{"compound": "Ta(CH3)3Cl2* → Ta(CH3)3Cl* + Cl* step on Si-terminated TaSi2(10-12) at a N(CH3)2 precoverage of 3.9 nm⁻²", "system": "cell cross-section 1.53 nm^2", "method": "rev-vdW-DF2", "breaking Ta-Cl bond distance at the TS [Å]": 3.38, "imaginary frequency of the transition state (magnitude, rigid slab) [cm⁻¹]": 44, "net Bader charge of the adsorbate at the transition state [e]": -0.53, "ZPE difference between transition state and initial state [eV]": -0.05}